Computed values

Task: estimate the harmonic transition-state theory on RPBE//rev-vdW-DF2 result for HCOOH* → CHOH* + O* on Ru(0001) precovered with 5.9 CH3/nm² (1.02 nm² cell) (remark: any barrier to entering the layer is left out).
Answer: log10 of the reactive uptake coefficient at 300 °C, excluding site blocking by the layer -15.7